Task: estimate the BLYP result for ordered Mg0.5Hg0.5Te (P-4m2) (biaxial ε_∥ = -1%, (001) plane).
Answer: lowest optical phonon frequency at Γ (imaginary shown as negative) 27.59 1/cm

Experiment gives unstrained CdGeAs2 (chalcopyrite, I-42d) a band gap of 0.53 eV (298 K).
Task: estimate the hybrid DFT (HSE06) result for cadmium germanium arsenide (I-42d) (cell parameters taken from ZnGeAs2).
Answer: computed energy gap 1.29 eV

Q: What does DFT (PBEsol) give for MgCdSeS (I41md)?
A: The bulk modulus B_0 is 74 GPa.

Q: What does DFT (PBEsol) give for Cs4TlI4Cl (I4) (-1.6% uniaxial strain parallel to [100])?
A: The elastic strain energy is 0.666 meV per atom and the uniaxial stress (tension positive) is -0.264 GPa.

Q: What does DFT (LDA) give for Ti2InC (R3m) (remark: doubtful: it includes the strain energy of another functional's geometry)?
A: The formation energy from the elements is -0.74 eV/atom.

Q: What does MACE-MPA-0 (machine-learned potential) give for Ba2As (I4/mmm) (+3% biaxial strain in the (100) plane) (remark: without LO-TO splitting)?
A: The highest phonon wavenumber at q = 0 (without LO–TO splitting) is 101 1/cm.

Task: estimate the DFT (r2SCAN) result for In4CN2O (I-42m) (remark: without LO-TO splitting).
Answer: highest phonon wavenumber at q = 0 (without LO–TO splitting) 646 1/cm

Q: What does hybrid DFT (HSE06) give for CaRh2C2 (Fddd)?
A: The electronic density of states near the Fermi level (within about 0.2 eV) is 0.357 states/eV per atom.

Task: estimate the hybrid DFT (HSE06) result for Ba4Sn2SeS7 (P1) (remark: doubtful: the cells may differ in a second way, such as a distortion that only some of them made, so their differences needn't come from the stated change).
Answer: computed minimum direct band gap 3.117 eV

Q: What does DFT (r2SCAN) give for AlNiP (P63/mmc)?
A: The ρ is 4.774 g/cm³, the nearest-neighbor distance averaged over all atoms is 2.328 Å, the lattice parameter a is 3.674 Å, the c-axis length is 6.939 Å and the mean distance between the aluminum site and the 12 closest atoms is 2.740 Å.

Task: estimate the DFT (r2SCAN) result for Ba2Sr2Li3AgAs4 (Imm2) (remark: doubtful).
Answer: mean clamped-ion dielectric constant 8.555 and polarization-averaged long-wavelength refractive index 2.925

Q: What does r²SCAN+D3(BJ) give for Cs5RbCl2Br4 (C2/m) (remark: doubtful)?
A: The directionally averaged hole effective mass (harmonic mean) is 1.799 m_e.

Task: estimate the DFT (PBEsol) result for Ga2InB2P5 (Cm).
Answer: mean distance between the indium site and the 4 closest atoms 2.474 Å

Task: estimate the hybrid DFT (HSE06) result for Y3S2 (R-3m).
Answer: electronic density of states near the Fermi level (within about 0.2 eV) 0.654 states/eV per atom, arithmetic mean of the Voigt and Reuss shear moduli 46.04 GPa, E_VRH 115.0 GPa, C11 140.1 GPa, C12 30.06 GPa and C13 54.58 GPa

Task: estimate the DFT (r2SCAN) result for MgCdZnSe3 (P63mc).
Answer: directionally averaged hole effective mass (harmonic mean) 0.517 m_e

Task: estimate the hybrid DFT (HSE06) result for Zn2TiSnO6 (R3).
Answer: computed energy gap 4.47 eV

Task: estimate the r²SCAN0 result for Ga2AlPAs2 (I-4m2).
Answer: computed minimum direct band gap 3.098 eV

Q: What does PET-OMat-S (machine-learned potential) give for TiMoC (P31m)?
A: The formation energy from the elements is -0.52 eV/atom.

Task: estimate the SCAN result for Ga3AlPAs3 (Pmm2).
Answer: computed minimum direct band gap 1.264 eV

Task: estimate the DFT (r2SCAN) result for Ca2HfNbSb4 (P2/m).
Answer: ρ 6.429 g/cm³, nearest-neighbor distance averaged over all atoms 2.942 Å, lattice parameter a 7.144 Å, lattice parameter b 4.107 Å, c-axis length 7.752 Å and β (conventional cell) 107.8 degrees

Task: estimate the hybrid DFT (HSE06) result for TaNb2Mo3 (P2/m).
Answer: computed energy gap 0.00 eV

Q: What does DFT (LDA) give for Nb4AuGaC2 (P-6m2)?
A: The electronic density of states near the Fermi level (within about 0.2 eV) is 0.388 states/eV per atom.

Q: What does vdW-DF3-opt1 give for SrInClBr2 (P21/m)?
A: The cell volume per atom is 32.3 Å3/atom.

Task: estimate the DFT (r2SCAN) result for Ca3AuN (Pm-3m) (-2.4% uniaxial strain along [001]).
Answer: computed energy gap 0.00 eV